Simulation summary

Formula  Symmetry  Case  Method  Remark  Result
Mg2YNi  Cmcm  (001) surface, 12.3 Å film  DFT (r2SCAN)  -  mean distance to the nearest neighbour 2.722 Å; distance between the film's outermost nuclei 11.29 Å; shortest distance between two atoms 2.612 Å
MnFe2Al  I4/mmm  Au substituting for Fe, 1 in 16  DFT-PBEsol  doubtful: the moment doesn't fit the electron count, so bands are partly filled on this k-mesh  net spin moment of the cell 2.07 μB; largest spin moment on one atom 2.418 μB
FePt3Ga  C2/c  (100) surface, 8.7 Å film  hybrid DFT (HSE06)  -  density of states within about 0.2 eV of the Fermi level 0.358 states/eV per atom; spin polarisation near the Fermi level -11.00 %; largest spin moment on one atom 3.749 μB
Cs2AuBi  Cmcm  -  PBEsol+D3  -  volume 39.3 Å³ per atom
Ti3Ni4  R-3  Cr substituting for Ti, 1 in 12  DFT (r2SCAN)  -  lattice constant a 11.14 Å; lattice constant c 5.005 Å; mean distance from the doped site to its 10 nearest neighbours 2.619 Å; change in volume per atom -0.586 %
La2Cu4AsP2  C2221  -  hybrid DFT (HSE06)  doubtful: it includes the strain energy of another functional's geometry  energy of mixing from La2Cu4P3 and La2Cu4As3 in the I-4m2 structure -9.346 meV/atom
NbSn2S4Se2  C2/m  V_S^{0} defect (next to 3 Sn), 27-site supercell  r2SCAN+D3(BJ)  -  density of states within about 0.4 eV of the Fermi level 0.253 states/eV per atom
Mn2Fe2PdNi5  Pmmm  -  DFT-PBEsol  -  volume 11.4 Å³ per atom
CrMoCN  P3m1  (11-20)-oriented surface, 7.0-Å-thick slab  DFT-PBEsol  -  work function 4.16 eV
TaNi5  C2/m  (100)-oriented surface, 15.2-Å-thick slab  OFR2  -  work function 4.63 eV
Ba4SrB3N6  Im-3m  O_i^{0} defect, 28-site supercell  DFT-PBEsol  -  largest shift of a host atom 2.296 Å
Ta2WTiC4  I-4m2  (100)-oriented surface, 4.4-Å-thick slab  DFT (r2SCAN)  doubtful  density of states within about 0.2 eV of the Fermi level 0.329 states/eV per atom